DFT results

Compound & Symmetry & System & Method & Remark & ¹⁷⁷Hf isotropic hyperfine parameter a_iso [MHz] & ¹⁷⁷Hf anisotropic hyperfine parameter b (A∥ = a + 2b) [MHz] \\
\hline
monoclinic HfO₂ & P2₁/c & substitutional C on the O site next to substitutional C on the O site, charge -1, spin 1/2, on the O site with 4 Hf at a mean 2.20 Å and the O site with 3 Hf at a mean 2.08 Å, about C1 symmetry, nucleus: Hf with 6 O at 2.10 to 2.20 Å and 1 C at 2.35 Å, 2.93 Å from the atom with the most spin & r2SCAN on HSE06 geometries & hardly checked against measurements for such a metal; the orbital term is left out, and may be large; the isotropic part lacks core polarization & 73.1 & 5.62 \\